According to RPBE, the (001) surface of Mg2Ru4Al3 (I4/mmm) has an E_ad of N using RPBE of 0.22 eV. According to RPBE, the (001) surface of Ni29Al5P5 (Pmmm) has an E_ad of N using RPBE of -0.47 eV. At the RPBE level, the (01-15) surface of uranium hafnium carbide (UHf3C4) (R-3m, no. 166) shows an E_ad of N using RPBE of -2.58 eV. At the RPBE level, the (331) surface of lithium scandium magnesium germanide (Li2ScMg15Ge9) (F222, no. 22) shows an E_ad of N using RPBE of 0.09 eV. According to RPBE, the (0001) surface of Y-Fe-Al compound Y2Fe9Al8 (R-3m, no. 166) has an E_ad of N using RPBE of -1.21 eV. At the RPBE level, the (01-12) YScSeS surface (R3m, no. 160) shows an E_ad of N using RPBE of -1.07 eV. At the RPBE level, the (103) surface of Re-Fe compound Re2Fe (I4/mmm, no. 139) shows an E_ad of N using RPBE of -1.54 eV. At the RPBE level, the (201) surface of niobium carbide (Nb4C3) (Cmmm, no. 65) shows an E_ad of N using RPBE of -2.01 eV. According to RPBE, the (001) surface of W-Os-Ir compound WOs2Ir (P2/m, no. 10) (slab: large) has an E_ad of N using RPBE of -1.02 eV, an E_ad of O using RPBE of -0.28 eV and a difference in energy of adsorption (N minus O) at the GGA-RPBE level of -0.74 eV. At the RPBE level, the (100) surface of lanthanum tin antimonide (La4SnSb2) (I-42d, no. 122) shows an E_ad of N using RPBE of -2.13 eV. At the RPBE level, the (011) surface of Mo2P (Pnma) shows an E_ad of N using RPBE of -0.82 eV. According to RPBE, the (100) surface of strontium bismuth oxide (Sr5Bi3O) (I4/mcm, no. 140) has an E_ad of N using RPBE of 0.84 eV.